Simulation summary

| crystal | system | functional | remark | result |
|---|---|---|---|---|
| model SiOCH: methylated a-SiO₂, 2.8 Si-CH₃ nm⁻², 1.4 OH nm⁻² | reaction O-H* + SiH3(NiPr2) → O-SiH2(NiPr2)* + H2 (SiH3(NiPr2) = (diisopropylamino)silane), 1.45 nm² slab cell, gas phase at 10 Pa | transition-state theory on ωB97M-V//r2SCAN+rVV10 | r2SCAN+rVV10 missed its lab check on sticking probabilities; one patch of a glass that a learned potential made; the slab may have a lower form; with estimated vibrations | log₁₀ of the net reaction rate per surface site (s⁻¹) at 150 °C, side reactions ignored -13.8; log₁₀ of the net reaction rate per surface site (s⁻¹) at 250 °C, side reactions ignored -11.7; log₁₀ of the net reaction rate per surface site (s⁻¹) at 350 °C, side reactions ignored -10.3; log₁₀ of the net reaction rate per surface site (s⁻¹) at 450 °C, side reactions ignored -9.2 |
| amorphous Si3N4 with 4.3 NH2 and 4.3 NH per nm² | reaction Mo(CO)6 → MoC6O6(NH2)* (in which the surface's Si-N bond parts, with what it took from the surface in brackets) at a full inhibitor layer of pivalic acid (bound by tBuCOOH + NH2* → C5H9O2* + NH3; 3.4 per nm²), 1.16 nm² cell, gas at 10 Pa | transition-state theory on rev-vdW-DF2//r2SCAN+rVV10 | not checked against measurements; from a constrained structure, not a true saddle; its edge-sharing tetrahedra may be unusually reactive; one patch of a glass that a learned potential made; the final products' energy is unknown; the slab has a lower form; with estimated vibrations | log₁₀ of the net reaction rate per surface site (s⁻¹) at 150 °C, side reactions ignored -60.6; log₁₀ of the net reaction rate per surface site (s⁻¹) at 250 °C, side reactions ignored -49.1; log₁₀ of the net reaction rate per surface site (s⁻¹) at 350 °C, side reactions ignored -41.3 |
| W(110) (clean surface) | reaction HfCl4 → HfCl3* + Cl* at a full inhibitor layer of tris(dimethylamino)(methyl)silane (bound by SiMe(NMe2)3 → SiC5H15N2* + C2H6N*; 1.3 per nm²), less one molecule per cell,, 1.48 nm² slab cell, gas phase at 10 Pa | transition-state theory on rev-vdW-DF2//r2SCAN+rVV10 | not checked against measurements; the product can fall back, so it assumes a further step that takes 1 s; with estimated vibrations | log₁₀ of the net reaction rate per surface site (s⁻¹) at 150 °C, side reactions ignored -3.3; log₁₀ of the net reaction rate per surface site (s⁻¹) at 250 °C, side reactions ignored -2.6; log₁₀ of the net reaction rate per surface site (s⁻¹) at 350 °C, side reactions ignored -2.1 |
| Ru(0001) (clean surface) | reaction HfCl4 → HfCl3* + Cl* at a full inhibitor layer of C6H6 (bound by C6H6 → C6H6*; 2.5 per nm²), 1.57 nm² slab cell, gas phase at 10 Pa | transition-state theory on r2SCAN+rVV10 | not checked against measurements; the inhibitors move aside, over an unknown barrier; the product can fall back, so it assumes a further step that takes 1 s; with estimated vibrations | log₁₀ of the net reaction rate per surface site (s⁻¹) at 150 °C, side reactions ignored -8.5; log₁₀ of the net reaction rate per surface site (s⁻¹) at 250 °C, side reactions ignored -9.4; log₁₀ of the net reaction rate per surface site (s⁻¹) at 350 °C, side reactions ignored -10.0 |